DFT results

Calculations on oxygen interstitial close to the amorphous Al2O3/amorphous In3GaZn2O8 interface (3.6 Å into the amorphous Al2O3 from interface 1, bonded to 1 Al + 1 In + 1 O at charge +1, bonded to 3 Al at charge -2) with hybrid DFT (HSE06) (remark: one site in one model; this method missed its lab check) yield a thermodynamic transition level ε(0/-2) relative to the valence band maximum of amorphous In3GaZn2O8 of 1.79 eV, a thermodynamic transition level (0/-2), energy below the conduction band minimum of amorphous In3GaZn2O8 of 0.47 eV, a thermodynamic transition level ε(0/-2) relative to the valence band maximum of amorphous Al2O3 of 1.80 eV and a thermodynamic transition level (0/-2), energy below the conduction band minimum of amorphous Al2O3 of 3.64 eV.